DFT results

| Formula | Case | Method | Remark | l = 0 component of the spin population in the atom's PAW augmentation sphere [electrons] |
|---|---|---|---|---|
| amorphous InGaZnO4 | H atom (nearest O at 0.974 and 2.12 Å; its O has Zn at 2.06 Å (which has 4 O), Zn at 2.08 Å (5 O), In at 2.23 Å (7 O)) at an O vacancy holding two H (charge +1; as one H on metal and a hydroxyl; the missing O was bonded to 1 In and 2 Ga; nearest metals Ga at 2.0 Å, Ga at 2.2 Å, In at 2.3 Å, Zn at 2.9 Å and Zn at 3.0 Å) | HSE06 on r²SCAN geometries | a learned potential made the glass; it may ionize in a larger cell; this form is never the stable one in HSE06 | -0.002 |